{"formula": "monoclinic ZrO2", "sg": "P21/c", "case": "C on O's site next to Nb on Zr's site, charge 0, spin 1/2, on the O site with 4 Zr at a mean 2.21 Å, about C1 symmetry, nucleus: Zr with 6 O at 2.04 to 2.32 Å and 1 C at 2.27 Å, 2.27 Å from the atom with the most spin", "xc": "DD-PBE0 on HSE06 geometries", "remark": "not checked against measurements; this charge is never the stable one", "⁹¹Zr quadrupole coupling constant CQ [MHz]": -26.7}
{"formula": "the gas-phase dissociative electron attachment e⁻ + WCl5(NHtBu) → WCl5⁻ + NHtBu", "xc": "PBE0-D3(BJ)//ωB97X-D3(BJ)", "remark": "not checked against measurements", "Eth (thermochemical, 0 K) [eV]": -1.14}
{"formula": "zinc impurity at the CSL Σ9 (114)[11̄0] symmetric tilt boundary in fcc rhodium", "case": "area per solute atom of 1.23 nm²", "xc": "GGA-PBEsol", "remark": "the same calculation in r2SCAN missed its lab check", "E_seg,min (from a bulk Rh substitutional site, negative if bound) [eV]": -0.28}
{"formula": "MgSe₂Zn", "sg": "P4̄m2", "case": "Y atom occupying a Zn lattice site (YZn), chemically ordered alloy", "xc": "DD-RSH-CAM", "minimum Y–Se interatomic distance in charge state +1 [Å]": 2.69, "Δr(Y) from the lattice site, q = +1 [Å]": 0.01, "minimum Y–Se interatomic distance in charge state -1 [Å]": 2.71, "Δr(Y) from the lattice site, q = -1 [Å]": 0.28}
{"formula": "zinc-blende CdTe", "sg": "F-43m", "case": "In on Cd's site next to interstitial H, charge 0, C3v symmetry, local vibrational mode: the 3rd highest of 3, mostly of atoms other than the defect's H, 2-fold degenerate", "xc": "r²SCAN", "remark": "may lie within the host's longitudinal optical band", "vibrational frequency in the harmonic approximation [1/cm]": 168, "harmonic wavenumber for a supercell of 64 lattice sites with single-k-point sampling [1/cm]": 168}
{"formula": "zinc-blende SiGe", "sg": "F-43m", "case": "Ta on Si's site, an ordered alloy, charge -1, spin 1, about Td symmetry, nucleus: Si with 4 Ge at 2.39 to 2.40 Å, 3.96 Å from the atom with the most spin, mean of 12 alike", "xc": "PBEsol on HSE06 geometries", "net spin within the atom's Voronoi cell [electrons]": 0.020}
{"formula": "EtSH adsorbed on Ge(111), with one H on each top Ge atom", "case": "intact molecule, surface coverage 0.80 nm^-2", "xc": "r2SCAN+rVV10", "q_ads (Bader, net) [e]": -0.01, "vacuum level shift upon adsorption [eV]": 0.07}
{"formula": "MgAl2O4 spinel", "sg": "Fd-3m", "case": "interstitial Mn", "xc": "DD-RSH-CAM", "minimum Mn–O interatomic distance in charge state -3 [Å]": 2.06}
{"formula": "conversion of H₂O* and O* into 2 OH* on HfN(100) terminated by both hafnium and nitrogen", "xc": "r2SCAN+rVV10//rev-vdW-DF2", "remark": "not checked against measurements", "reaction energy with each species adsorbed separately [eV]": -1.63}
{"formula": "InP", "case": "pair made of a C atom occupying a P lattice site and a Sn atom occupying an In lattice site (CP–SnIn), charge state 0, C_3v symmetry", "xc": "r²SCAN", "C–Sn bond length at the defect (64-site supercell, single k-point) [Å]": 2.199, "total magnetic moment (spin contribution) [μB]": 0}
{"formula": "beta-Ga2O3", "sg": "C2/m", "case": "Be on Ga's site next to Ca on Ga's site, in its lowest form at each charge", "xc": "r²SCAN", "remark": "not checked against measurements", "V_rel (q = 0) [Å3]": 7.0, "strain derivative of the formation energy in charge state 0 under tensile biaxial strain in the (001) plane [meV/%]": -169, "slope of defect formation energy vs. axial tensile strain, uniaxial stress in the [100] direction, q = 0 [meV/%]": -67}
{"formula": "the reaction Si3H8* → SiH3SiH2* + SiH3* on Co/Si-terminated CoSi(100) precovered with 1.9 (Cp) per nm²", "case": "1.56 nm² cell", "xc": "harmonic transition-state theory on optB88-vdW//rev-vdW-DF2", "remark": "the same calculation in rev-vdW-DF2 missed its lab check on clean surfaces' barriers", "log₁₀(k_−1/s⁻¹), reverse step, per site with θ = 1 for each reacting adsorbate, T = 300 °C": 4.1, "decadic logarithm of the reactive sticking coefficient at 300 °C in the absence of blocking by the layer": 0.0}